Simulation summary

tetragonal P42/nmc Hf0.5Zr0.5O2 with Tb substituting 18.8% of the cation sites and charge-compensating vacancies on 4.69% of the O sites, stress-free, one quasi-random Hf13Zr13Tb6O61 cell by r²SCAN+rVV10 (remark: the tetragonal cell is distorted, and is tetragonal only on average; nearer to cubic than to tetragonal) → mean net Bader charge of Tb 2.22 e, mean net Bader charge of Hf 2.73 e, mean net Bader charge of Zr 2.69 e, mean net Bader charge of O -1.37 e
polar Pca2₁ phase of HfO2 with 6.25 cat.% Tb and compensating vacancies on 1.56% of O sites, stress-free, one quasi-random Hf30Tb2O63 cell by r²SCAN+rVV10 → mean net Bader charge of Tb 2.19 e, mean net Bader charge of Hf 2.73 e, mean net Bader charge of O -1.37 e